DFT results

compound; space group; system; theory; remark; result
LuCuSi; P6_3/mmc, #194; r2SCAN structure; r2SCAN + Boltzmann transport with a constant relaxation time; "this method missed its lab check on Hall coefficients for a constant mean free path; the mean Hall coefficient's sign depends on the scattering that is assumed"; "ordinary R_H at 295 K (H ∥ a, low-field limit, negative if electron-like) 11.3 ×10⁻¹⁰ m³/C; normal Hall coefficient at 295 K in a weak magnetic field parallel to c (negative for n-type conduction) 10.9 ×10⁻¹⁰ m³/C; directionally averaged low-field Hall coefficient R_0 at T = 295 K 11.1 ×10⁻¹⁰ m³/C"
HfSi; Pnma, #62; hafnium on the silicon site; RPBE + dilute-defect thermodynamics with r2SCAN vibrations; not checked against measurements; "log10 of the equilibrium defect site fraction (per lattice site) at 400 °C, on-stoichiometry -34.4; base-10 logarithm of the equilibrium number of defects per lattice site at 400 °C in off-stoichiometric material with 0.2 at.% excess hafnium -10.3; base-10 logarithm of the equilibrium number of defects per lattice site at 400 °C in off-stoichiometric material with 0.2 at.% excess silicon -51.3"
intermediate in the gas-phase addition of BCl3 to WOCl4 to form W(BCl2O)Cl5; -; singlet, with both the old and the new bonds; PW6B95-D3(BJ)//ωB97X-D3(BJ); not checked against measurements; ΔH_298 with respect to the isolated reactants 1.1 kJ mol⁻¹
pristine (-111) facet of m-ZrO2; -; recoil ejection of O from the surface, kick along the outward normal to the O atom, which has 2 O-Zr bonds to the surface and is outermost, 1.33 nm² cell at 0 K; RPBE on r2SCAN geometries; not checked against measurements; single-point removal energy of neutral O with no geometry optimization 8.94 eV
methylated amorphous SiO2 (a model of SiOCH), with 2.8 Si-CH3 and 1.4 OH per nm², carrying the product of Ru(chd)(CO)3 → Ru(chd)(CO)2* + CO; -; H2 adsorbed, 1.45 nm² cell, gas at 10 Pa; transition-state theory on optB88-vdW//r2SCAN+rVV10; "not checked against measurements; one patch of a glass that a learned potential made; the slab may have a lower form"; log10 θ_eq of the intact molecule at 250 °C, neglecting reactions -6.7
gas-phase reaction [Be(NEtMe)2]2 → 2 Be(NEtMe)2; -; -; ωB97M-V//PBE0-D3(BJ); not checked against measurements; "enthalpy change of dissociation at 298 K 219.6 kJ mol⁻¹; ΔG_rxn at 298 K and 1 bar 151 kJ mol⁻¹; ΔG_rxn at 500 K and 1 bar 104 kJ mol⁻¹; ΔG_rxn at 700 K and 1 bar 58 kJ mol⁻¹"
gas-phase dissociative electron attachment e⁻ + Si(OH)(OtBu)3 → Si(OH)(OtBu)2⁻ + OtBu; -; -; B2GP-PLYP-D3(BJ)//ωB97X-D3(BJ); not checked against measurements; thermodynamic threshold energy at 0 K 4.25 eV
Ruddlesden-Popper-type Ba3Zr2O7; -; (001) film at -2% biaxial strain, space group Ccce, the ideal Ruddlesden-Popper cell's axes a ≤ b; LDA; "the same calculation in r2SCAN+rVV10 missed its lab check; r2SCAN+rVV10 missed a lab check of how strain shifts anatase's soft mode"; "soft-mode frequency along the a axis 120 1/cm; frequency of the b-polarised soft phonon 120 1/cm; soft-mode wavenumber along c 156 1/cm; ratio of the soft-mode dielectric strength to the ionic permittivity along a 0.13; fractional soft-mode contribution to ε_ion along b 0.13; ratio of the soft-mode dielectric strength to the ionic permittivity along c 0.26"
amorphous Si3N4 with 4.3 NH2 and 4.3 NH per nm²; -; "reaction [C3H4F3S]* + MoO2Cl2 → Cl* + [C3H4F3S]MoO2Cl at a full inhibitor layer of CF3C2H4SH (bound by CF3C2H4SH + NH2* → C3H4SF3* + NH3; 3.4 per nm²), 1.16 nm² cell, gas at 10 Pa"; transition-state theory on rev-vdW-DF2//r2SCAN+rVV10; "not checked against measurements; from a constrained structure, not a true saddle; its edge-sharing tetrahedra may be unusually reactive; one patch of a glass that a learned potential made; the slab has a lower form; the true top may be higher; with estimated vibrations"; "Arrhenius activation energy of the reaction from the adsorbed state at 400 °C 0.38 eV; log10 k_fwd (k_fwd in s⁻¹, adsorbed reactant) at 400 °C 9.5; log10 of the backward rate constant (s⁻¹) at 400 °C 9.1; base-10 logarithm of the reactive sticking coefficient, 400 °C -5.0"
O vacancy near an interface of the HfO2/SiO2/Si(110) stack; -; 0.3 Å into the amorphous SiO2 from interface 1, the upper (110) face of Si against SiO2, total charge 0, reaction: Si-Si + H2 → Si-H + H-Si; r²SCAN; "one path at one site in one model; not checked against measurements"; "initial-state energy relative to the isolated neutral site and gas-phase H2 0.02 eV; energy of the transition state with respect to the neutral site plus free H2 1.19 eV; FS energy referenced to the separated reactants, neutral site and gas-phase H2 -1.15 eV"
reaction Ru(chd)* + O* → Ru* + cyclo[CH(O)CH2CH2CHCHCH]* on Ru(0001); -; chd: 1,3-cyclohexadiene; harmonic transition-state theory on rev-vdW-DF2; this method missed its lab check on barriers; "log₁₀(k_1/s⁻¹), forward step, per site with θ = 1 for each adsorbed reactant, T = 200 °C -10.0; log₁₀(k_1/s⁻¹), forward step, per site with θ = 1 for each adsorbed reactant, T = 300 °C -6.2; log₁₀(k_1/s⁻¹), forward step, per site with θ = 1 for each adsorbed reactant, T = 400 °C -3.5; log10 of the backward rate constant in site⁻¹ s⁻¹ at 300 °C and unit coverages 1.1"
bixbyite In2O3; -; iron at an interstitial site, charge +2, 4 unpaired electrons, no free-carrier scattering, 1e20 defects/cm³; HSE06 (partly with r2SCAN force constants) + T-matrix and Boltzmann transport; "the same calculation in r2SCAN missed its lab check on dopants that give free carriers; the defect's scattering is probably a little low; leaves out scattering by the defect's spin or reorientation; may not be converged in the phonon mesh; rough, as an atom is too loosely held to be harmonic; rough, as it relaxed to another structure than r2SCAN's; that move may be an artifact of one k-point"; phonon thermal conductivity at 300 K including only the defect's force-constant perturbation and not its mass 7.89 W m⁻¹ K⁻¹